First-principles data

When an ordered monolayer of the carboxylic acid C12H24O2 (R-COOH → RCOO* + ½ H2, R = undecyl) on pristine Co(0001) (4.76 molecules/nm², 1 per cell) is calculated with BEEF-vdW on rev-vdW-DF2 geometries (remark: not checked against measurements; uncertain by about 0.2 μB), the Δμ_spin of the ferromagnetic slab (coated − uncoated) is 0.0 μB per molecule.